Compound & System & Theory & Remark & Energy of the transition state less that on the clean surface, both relative to the gas [eV] \\
\hline
dissociation of adsorbed CH$_{3}$CH$_{2}$OH into adsorbed CH$_{3}$CH$_{2}$O and H on CH$_{2}$CHCHCH$_{2}$-precovered Ru(0001) (2.0 CH$_{2}$CHCHCH$_{2}$ per nm²) & 1.02 nm² of surface per periodic cell & rev-vdW-DF2 & this method missed its lab check on clean surfaces' barriers; it binds differently on the clean surface & 0.02 \\
reaction Mo(PhEt)2* → Mo(cyclo[C(CHCH3)CHCHCHCHCH])(PhEt)* + H* on Mo(321) precovered with 7.8 H per nm² & 1.67 nm² cell, PhEt: ethylbenzene & rev-vdW-DF2 & this method missed its lab check on clean surfaces' barriers; it binds differently on the clean surface & 0.90 \\